## amorphous SiO2 with 4.1 OH per nm², etch step (*O)3SiCl + HCl(g) → (*O)2SiCl2 + *OH (HCl breaking the Si-O back bond), at the Si that starts bonded to O at 1.61, O at 1.62, O at 1.64 and Cl at 2.04 Å, whose 1.64 Å bond breaks, 1.45 nm² cell
r2SCAN+rVV10 results
remark: one patch of a glass that a learned potential made; one site of one small amorphous model; the reference surface relaxed to a lower form; the surface is metastable, as it has a lower form; charges from the smooth valence density
q_Bader(TS) summed over the atoms from the gas: -0.02 e
overall Bader (AIM) charge on the atoms of gas-phase origin with the products adsorbed on the surface: -0.06 e

## β-Si₃N₄(0001) (NH₂: 6.0 nm⁻², NH: 6.0 nm⁻²), etch step (*N)2(*NH)Si(CH3) + H2O(g) → (*N)2Si(CH3)(OH)···*NH2 (H2O adding across the Si-N back bond (to *NH)), computational cell spanning 1.50 nm² in the surface plane
r2SCAN+rVV10 results
remark: charges from the smooth valence density
q_Bader(TS) summed over the atoms from the gas: -0.19 e
overall Bader (AIM) charge on the atoms of gas-phase origin with the products adsorbed on the surface: -0.34 e

## AlN(10-10), with one F on each top Al and one H on each top N, etch step *AlF + *NH + HF(g) → *AlF-F + *NH-H (HF splitting its H-F bond over AlF and NH), 0.93 nm² cell
r2SCAN+rVV10 results
remark: charges from the smooth valence density
q_Bader(TS) summed over the atoms from the gas: -0.21 e
overall Bader (AIM) charge on the atoms of gas-phase origin with the products adsorbed on the surface: -0.30 e

## adsorbate-free (0001) surface of alpha-phase Al₂O₃, etch step CH2F2(g) → CH2F (on 1 O) + F (on 1 Al) (CH2F2 breaking its C-F bond), computational cell spanning 1.37 nm² in the surface plane
r2SCAN+rVV10 results
remark: charges from the smooth valence density
q_Bader(TS) summed over the atoms from the gas: -0.11 e
overall Bader (AIM) charge on the atoms of gas-phase origin with the products adsorbed on the surface: -0.28 e

## bare amorphous InGaZnO4, etch step *ZnF + HF(g) → *ZnF-F + H (on 1 O) (HF splitting its H-F bond; once the site has reacted with 1 HF), at a site with one Zn that starts bonded to F at 1.96, O at 1.96, O at 1.98 and O at 2.04 Å, 1.16 nm² cell
r2SCAN+rVV10 results
remark: one patch of a glass that a learned potential made; the reference surface relaxed to a lower form; charges from the smooth valence density
overall Bader (AIM) charge on the atoms of gas-phase origin with the products adsorbed on the surface: -0.08 e

## InP(110) (clean surface), reaction H2S(g) → SH* + H* (dissociative adsorption; SH goes to the In atom and H to the P atom) at two top atoms that surface each other across a trough (bare In and bare P), calculated in a cell of 1.47 square nanometers
r2SCAN+rVV10 results
remark: charges from the smooth valence density
total Bader charge of the atoms that came from the gas (at the transition state): -0.21 e
total Bader charge of the atoms that came from the gas (with the products adsorbed): -0.89 e

## fluorinated monoclinic ZrO2(-111), with 18.0 F per nm², etch step *ZrF5 + HCl(g) → *ZrF5-Cl + H (on 1 O) (HCl splitting its H-Cl bond), 1.33 nm² cell
r2SCAN+rVV10 results
remark: the surface is metastable, as it has a lower form; charges from the smooth valence density
q_Bader(TS) summed over the atoms from the gas: 0.09 e

## bare wurtzite ZnO(10-10), etch step CHF3(g) → CHF2 (on 1 O) + F (on 2 Zn) (CHF3 breaking its C-F bond), 1.34 nm² cell
r2SCAN+rVV10 results
remark: charges from the smooth valence density
q_Bader(TS) summed over the atoms from the gas: -0.14 e
overall Bader (AIM) charge on the atoms of gas-phase origin with the products adsorbed on the surface: -0.21 e